Calculated properties

the Co-Ni compound CoNi3 in No. 194 was studied in PBEsol, where its net spin moment equals 0.93 Bohr magnetons per atom. As measured, Co0.25Ni0.75 (alloy, Fm-3m) has a saturation moment per atom of 0.89 μB.

Within rev-vdW-DF2, CuGe2O5Sn in No. 156 is found to have a net spin moment of 0.03 Bohr magnetons per atom.

vanadium(IV) carbide in No. 225 (lattice parameters set to TaC values) was studied in PBE, where its net spin moment equals 0.00 Bohr magnetons per atom.

the Ti-Ta-Co compound TiTaCo6 in No. 123 (ε_biax = +3% in the (100) plane) was studied in WC, where its net spin moment equals 0.55 Bohr magnetons per atom.